First-principles data

Within HSE06, Ti4ZnInN2 in P-6m2 (-3% uniaxial strain along [1-100]) is found to have a density of electronic states g(E) within roughly 0.2 eV on either side of the Fermi level of 0.355 states/eV per atom, an energy relative to the unstrained structure of 10.46 meV per atom and a uniaxial normal stress (compression negative) of -7.645 GPa.